First-principles data

Calculations on Co1 Fe2 V1 (P4/mmm) with MACE-MPA-0 (machine-learned potential) yield a cell volume per atom of 12 Å³ per atom.
With LDA, we obtain for PbMnCl6 (Pmma) a maximum site-projected spin moment of 3.652 Bohr magnetons.
Calculations on body-centered cubic elemental silver with PBE+D3(BJ)-ATM+SOC yield an average electron speed at the Fermi level of 13.63 10⁵ m/s, an elastic modulus C11 of 98.74 GPa, an elastic modulus C12 of 109.0 GPa and an elastic modulus C44 of 64.57 GPa.
With HSE06, we obtain for Ca1 O9 Pb2 Zr3 (P4mm) a calculated band gap Eg of 3.7 eV.
Calculations on a sheet of HfZrSe4 (+3% uniaxial strain along a shortest lattice vector) with PBEsol yield a calculated band gap Eg of 0.4 eV.
With LDA, we obtain for HfTiO4 (I-4m2) (remark: doubtful) a wavenumber of the lowest-lying optical phonon at the Brillouin zone centre (negative if imaginary) of -46.25 cm^-1.
With HSE06, we obtain for Cs1 F6 Rb2 Sc1 (I4/m) (+2.4% (110) biaxial strain) a calculated smallest direct gap of 8.128 eV.
Calculations on Mo2 N3 Nb1 (P63/mmc) with PBEsol yield a formation enthalpy of -0.8 eV per atom.